Calculated properties

FePO4 [P6422] by r2SCAN+U -> electron effective mass mn* (density of states) 17 mₑ, effective conduction band density of states (300 K) 1.8e+21 cm^-3, separation between the lowest conduction band and the next one of the same spin 0.00 eV, mh* 2.8 mₑ, density-of-states mass md* for holes 2.1 mₑ, Nv at 300 K 7.9e+19 cm^-3
rhombohedral PrHI2 [R3m] by r2SCAN+rVV10 -> electron effective mass mn* (density of states) 3.4 mₑ, effective conduction band density of states (300 K) 1.6e+20 cm^-3, CB1–CB2 separation 0.43 eV, mh* 1.1 mₑ, density-of-states mass md* for holes 1.4 mₑ, Nv at 300 K 4.3e+19 cm^-3
C10H10ClNO [P21] by r2SCAN+rVV10 -> electron effective mass mn* (density of states) 6.2 mₑ, effective conduction band density of states (300 K) 3.9e+20 cm^-3, CB1–CB2 separation 0.00 eV, mh* 3.0 mₑ, density-of-states mass md* for holes 3.7 mₑ, Nv at 300 K 1.8e+20 cm^-3
rhombohedral LaY3Al4O12 [R32] by r2SCAN -> electron effective mass mn* (density of states) 3.2 mₑ, effective conduction band density of states (300 K) 1.4e+20 cm^-3, CB1–CB2 separation 0.00 eV, mh* 1.7 mₑ, density-of-states mass md* for holes 3.1 mₑ, Nv at 300 K 1.4e+20 cm^-3
delafossite silver cobalt oxide [R-3m] by r2SCAN+U -> electron effective mass mn* (density of states) 2.3 mₑ, effective conduction band density of states (300 K) 8.9e+19 cm^-3, CB1–CB2 separation 1.61 eV, mh* 2.5 mₑ, density-of-states mass md* for holes 13 mₑ, Nv at 300 K 1.2e+21 cm^-3
ZnZrNb2O8 [P2] by r2SCAN -> electron effective mass mn* (density of states) 5.0 mₑ, effective conduction band density of states (300 K) 2.8e+20 cm^-3, CB1–CB2 separation 0.07 eV, mh* 3.4 mₑ, density-of-states mass md* for holes 6.0 mₑ, Nv at 300 K 3.7e+20 cm^-3
tetragonal Cd2TeSe [P-4m2] by r2SCAN+rVV10 -> electron effective mass mn* (density of states) 0.092 mₑ, effective conduction band density of states (300 K) 7.1e+17 cm^-3, CB1–CB2 separation 2.16 eV, mh* 0.59 mₑ, density-of-states mass md* for holes 1.3 mₑ, Nv at 300 K 3.9e+19 cm^-3
monoclinic Tl3La2HoSe6 [C2/m] by r2SCAN+rVV10 -> electron effective mass mn* (density of states) 1.5 mₑ, effective conduction band density of states (300 K) 4.6e+19 cm^-3, CB1–CB2 separation 0.23 eV, mh* 0.34 mₑ, density-of-states mass md* for holes 0.35 mₑ, Nv at 300 K 5.2e+18 cm^-3
monoclinic C17H19NO3 [P2_1] by r2SCAN+rVV10 -> electron effective mass mn* (density of states) 16 mₑ, effective conduction band density of states (300 K) 1.6e+21 cm^-3, CB1–CB2 separation 0.00 eV, mh* 18 mₑ, density-of-states mass md* for holes 16 mₑ, Nv at 300 K 1.6e+21 cm^-3
tetragonal Na2Mg2SbP [P4mm] by r2SCAN -> electron effective mass mn* (density of states) 0.31 mₑ, effective conduction band density of states (300 K) 4.4e+18 cm^-3, CB1–CB2 separation 1.09 eV, mh* 0.54 mₑ, density-of-states mass md* for holes 4.2 mₑ, Nv at 300 K 2.2e+20 cm^-3
rhombohedral Na2BeGeCl6 [R3] by r2SCAN+rVV10 -> electron effective mass mn* (density of states) 3.8 mₑ, effective conduction band density of states (300 K) 1.8e+20 cm^-3, CB1–CB2 separation 0.22 eV, mh* 7.1 mₑ, density-of-states mass md* for holes 14 mₑ, Nv at 300 K 1.4e+21 cm^-3
hexagonal BaCuP [P-6m2] by r2SCAN -> electron effective mass mn* (density of states) 6.6 mₑ, effective conduction band density of states (300 K) 4.3e+20 cm^-3, CB1–CB2 separation 1.63 eV, mh* 0.30 mₑ, density-of-states mass md* for holes 0.59 mₑ, Nv at 300 K 1.1e+19 cm^-3